Calculations on the first TS on the Ge–Si cleavage pathway for F⁻ attack on the SiGe model cluster GeH2(SiH3)-SiH3 in aqueous solution (2 further explicit waters, etchant at 1 mol/L, direct path with no adduct; at this point: Ge-F forms, Ge-O forms and Ge-Si breaks) with ωB97M-V/SMD//B3LYP-D4 yield an intrinsic atomic orbital charge on the central Ge of 0.70 e and an intrinsic atomic orbital charge on the leaving Si of -0.28 e.
Calculations on the first transition state in the aqueous cleavage of the Ge-Si bond of GeH2-Si on an edge of a ten-atom cage cut from silicon and capped with H, as on a (100) face, with Si elsewhere (a cluster model of SiGe) by F⁻ (3 further explicit waters, etchant at 1 mol/L, direct path with no adduct; at this point: Ge-F forms, Ge-O forms and Ge-Si breaks) with ωB97M-V/SMD//B3LYP-D4 yield an intrinsic atomic orbital charge on the central Ge of 0.73 e and an intrinsic atomic orbital charge on the leaving Si of -0.41 e.
With ωB97M-V/SMD//B3LYP-D4, we obtain for the second intermediate in the aqueous oxidation of the Ge-Si bond of Ge(OH)-Si at a corner of a ten-atom cage cut from silicon and capped with H, as on a (111) face, with Si elsewhere (a cluster model of SiGe) by H2O2 (3 further explicit waters, etchant at 1 mol/L, multistep oxidation; at this point: with the bond broken and nothing in its place) an intrinsic atomic orbital charge on the central Ge of -0.06 e and an intrinsic atomic orbital charge on the leaving Si of 0.86 e.
With ωB97M-V/SMD//B3LYP-D4, we obtain for the third intermediate in the aqueous oxidation of the Ge-Si bond of Ge(OH)3-SiH3 (a cluster model of SiGe) by H2O2 with HF (3 further explicit waters, etchant at 1 mol/L, its parts already together, multistep oxidation; at this point: with the bond broken and nothing in its place) an intrinsic atomic orbital charge on the central Ge of 0.85 e and an intrinsic atomic orbital charge on the leaving Si of 1.07 e.